DFT results

At the r2SCAN meta-GGA level, Ga7AlN8 (P3m1) shows a unit cell dimension a of 3.173 Å and a lattice parameter c of 20.64 Å.
According to r2SCAN meta-GGA, Ge₃SeTe₂ (P3m1, trigonal) has a unit cell dimension a of 4.104 Å, a lattice parameter c of 10.85 Å, a ρ_calc of 5.791 g/cm3, a nearest-neighbor distance averaged over all atoms of 2.754 Å and a closest atom–atom distance of 2.671 Å.
At the r2SCAN meta-GGA level, TaNb4V2N7 (P-6m2) shows a unit cell dimension a of 2.899 Å and a lattice parameter c of 19.67 Å.
According to r2SCAN meta-GGA, B₃W₂ (Imm2, orthorhombic) has a unit cell dimension a of 3.035 Å, a unit cell dimension b of 3.081 Å and a lattice parameter c of 10.37 Å.
According to r2SCAN meta-GGA, MnRhSi (Pnma) has a unit cell dimension a of 6.088 Å, a unit cell dimension b of 3.821 Å and a lattice parameter c of 7.176 Å.
According to r2SCAN meta-GGA, Cl₂Fr₄O (I4/mmm, tetragonal) has a unit cell dimension a of 5.878 Å and a lattice parameter c of 17.82 Å.
According to r2SCAN meta-GGA, a silver-on-magnesium substitution (Ag_Mg) (site 2 of 3) in Mg₇Sb (P6̄m2, hexagonal) (1 out of 42) has a unit cell dimension a of 6.257 Å, a lattice parameter c of 5.318 Å, an average nearest-neighbor distance at the 12-coordinate dopant site of 3.155 Å and a relative change in mean atomic volume of -0.387 %.
According to HSE06 hybrid DFT, Br₃CsMg (P6₃/mmc, hexagonal) has a unit cell dimension a of 7.760 Å, a lattice parameter c of 6.564 Å, a ρ_calc of 3.851 g/cm3, a nearest-neighbor distance averaged over all atoms of 2.916 Å and a closest atom–atom distance of 2.675 Å.
According to DFT (PBEsol), an indium-on-cadmium substitution (In_Cd) in CdSe₃Zn₂ (P3m1, trigonal) (1 out of 4) has a unit cell dimension a of 4.084 Å, a lattice parameter c of 10.23 Å, an average nearest-neighbor distance at the 4-coordinate dopant site of 2.660 Å and a relative change in mean atomic volume of 1.535 %.
According to r2SCAN meta-GGA, AlHfIr₂Sr (I4̄m2, tetragonal) has a unit cell dimension a of 4.269 Å and a lattice parameter c of 11.39 Å.
According to r2SCAN meta-GGA, TaNi (P4/nmm) has a unit cell dimension a of 3.140 Å and a lattice parameter c of 5.780 Å.
At the r2SCAN meta-GGA level, Mg3Y3AuAgCu (P3) shows a unit cell dimension a of 7.634 Å and a lattice parameter c of 4.012 Å.
According to r2SCAN meta-GGA, a gallium-on-silicon substitution (Ga_Si) in C₂SiTi (P3m1, trigonal) (1 out of 9) has a unit cell dimension a of 3.251 Å, a lattice parameter c of 5.146 Å, an average nearest-neighbor distance at the 4-coordinate dopant site of 2.066 Å and a relative change in mean atomic volume of 0.937 %.
At the DFT (PBEsol) level, a slab model of the (101) surface of AuTa (~8 Å thick ({221} of the parent cubic lattice)) shows a unit cell dimension a of 2.869 Å, a unit cell dimension b of 8.914 Å, a nearest-neighbor distance averaged over all atoms of 2.770 Å and a distance between the outermost atomic planes of 6.760 Å.
At the r2SCAN meta-GGA level, MgNi₂P₂ (I4/mmm, tetragonal) shows a unit cell dimension a of 3.817 Å and a lattice parameter c of 8.993 Å.
According to r2SCAN meta-GGA, a silicon-on-germanium substitution (Si_Ge) in Ge₆Ir₇Sc₄ (Im3̄m, cubic) (1 out of 12) has a unit cell dimension a of 8.137 Å, an average nearest-neighbor distance at the 5-coordinate dopant site of 2.475 Å and a relative change in mean atomic volume of -0.360 %.
According to r2SCAN meta-GGA, a titanium-on-niobium substitution (Ti_Nb) in AlCoLiNb (F4̄3m, cubic) (1 out of 16) has a unit cell dimension a of 5.915 Å, an average nearest-neighbor distance at the 8-coordinate dopant site of 2.552 Å and a relative change in mean atomic volume of -0.192 %.
According to r2SCAN meta-GGA, a titanium-on-tantalum substitution (Ti_Ta) in Co₉CuTaW (R3m, rhombohedral) (1 out of 4) (remark: doubtful) has a unit cell dimension a of 5.066 Å, a lattice parameter c of 18.58 Å, an average nearest-neighbor distance at the 12-coordinate dopant site of 2.537 Å and a relative change in mean atomic volume of -0.327 %.
According to r2SCAN meta-GGA, TiCoGe (Pnma) has a unit cell dimension a of 6.202 Å, a unit cell dimension b of 3.779 Å, a lattice parameter c of 6.949 Å, a ρ_calc of 7.317 g/cm3, a nearest-neighbor distance averaged over all atoms of 2.437 Å and a closest atom–atom distance of 2.338 Å.
At the DFT (PBEsol) level, K substituting for Ba in BaYMnS4 (P21/m) (1 in 4) shows a unit cell dimension a of 6.423 Å, a unit cell dimension b of 6.110 Å, a lattice parameter c of 8.481 Å, an average nearest-neighbor distance at the 8-coordinate dopant site of 3.241 Å and a relative change in mean atomic volume of -0.202 %.
At the r2SCAN meta-GGA level, Cd substituting for In (site 1 of 5) in In5Al2NP6 (Cm) (10% Cd) shows a unit cell dimension a of 17.48 Å, a unit cell dimension b of 3.954 Å, a lattice parameter c of 9.852 Å, an average nearest-neighbor distance at the 4-coordinate dopant site of 2.479 Å and a relative change in mean atomic volume of 0.114 %.
According to r2SCAN meta-GGA, an aluminum-on-titanium substitution (Al_Ti) in NTi (1 out of 16) has a unit cell dimension a of 4.229 Å, an average nearest-neighbor distance at the 6-coordinate dopant site of 2.045 Å and a relative change in mean atomic volume of -0.728 %.
According to r2SCAN meta-GGA, C₂HfN₂Ti₃ (R3̄m, rhombohedral) has a unit cell dimension a of 3.090 Å and a lattice parameter c of 30.20 Å.
According to HSE06 hybrid DFT, tetragonal HfO₃Sr (I4/mcm, tetragonal) has a unit cell dimension a of 5.731 Å, a lattice parameter c of 8.254 Å, a ρ_calc of 7.697 g/cm3, a nearest-neighbor distance averaged over all atoms of 2.176 Å and a mean bond length at the Hf site for 6-fold coordination of 2.066 Å. In experiments on HfO3Sr (perovskite), the density is 7.74 g/cm³ (from unit-cell volume).